Computed values

Q: What does vdW-DF-cx give for RhPd3 in C2/m?
A: The N(E) within ~0.2 eV of EF is 2.022 states/eV per atom and the mean Fermi velocity ⟨vF⟩ is 2.474 10⁵ m/s.

Task: estimate the r²SCAN result for Fe2CoNiGe8 in Immm (-0.8% biaxial strain in the (010) plane).
Answer: N(E) within ~0.4 eV of EF 0.266 states/eV per atom, spin polarisation in the vicinity of the Fermi level 37.41 % and largest atomic spin magnetic moment 0.983 Bohr magnetons

Task: estimate the r2SCAN+D3(BJ) result for C₄H₅BrN₂O in P1̄ (at 3 GPa).
Answer: frequency of the lowest Γ-point optical mode (negative values denote imaginary frequencies) -69.13 cm⁻¹

Q: What does rev-vdW-DF2 give for Ti₄O₄TeS₃ in I4mm?
A: The computed Eg (direct) is 0.452 eV.

Task: estimate the PBEsol result for AlGa₄P₂As₃ in Imm2 (+1.2% isotropic strain within the (010) plane) (remark: doubtful).
Answer: k at 589 nm 0.525

Q: What does HSE06 give for MnGaCu₂Se₄ in C2?
A: The computed band gap is 0.00 eV.

Q: What does HSE12+SOC give for CaAuAg3 in I4mm (on the lattice of CaAuCd3)?
A: The computed band gap is 0.00 eV.

Q: What does WC give for NiPdCoFe₃ in P3m1?
A: The N(E) within ~0.2 eV of EF is 0.804 states/eV per atom, the spin polarisation in the vicinity of the Fermi level is -51.64 % and the largest atomic spin magnetic moment is 2.665 Bohr magnetons.

Q: What does TASK give for beta-GaSe in P63/mmc (+0.5% uniaxial strain along [0001])?
A: The median of the optical transition energies is 5.990 eV.

Task: estimate the PET-OMat-S (machine-learned potential) result for Mg₅Cd₃Se₄Te₄ in R3m (remark: without LO-TO splitting).
Answer: highest phonon wavenumber at q = 0 (without LO–TO splitting) 298 cm⁻¹

Task: estimate the r²SCAN result for Zn₂RuTi₃ in P4/mmm (+1% uniaxial strain parallel to [001]).
Answer: a-axis length 3.093 Å, lattice parameter c 9.422 Å, mass per unit volume 6.918 g cm⁻³, mean distance to the closest neighbouring atom 2.683 Å, d_min(Ru–first shell) 2.656 Å and maximum first-shell bond length around ruthenium 2.656 Å

Task: estimate the r²SCAN result for HgAgAu₅Pd₂ in P1.
Answer: a-axis length 4.072 Å, b 5.027 Å, lattice parameter c 8.704 Å, mass per unit volume 16.09 g cm⁻³ and mean distance to the closest neighbouring atom 2.848 Å